Calculated properties

r²SCAN run on KCuTe2 (#129) finished: calculated band gap = 0.0 eV
r²SCAN+U+rVV10 run on LiVI3 (P6322) finished: ρ = 4.81 g/cm3
HSE06+D3 run on BiBO3 (R3m) finished: calculated energy gap including spin-orbit interaction = 4.24 eV, energy above the convex hull of competing phases = 55 meV/atom
r²SCAN+rVV10 run on MgMnO3 ilmenite finished: ρ = 4.43 g/cm3, energy above the convex hull of competing phases = -17 meV/atom, cohesive energy of the solid = 5.28 eV atom⁻¹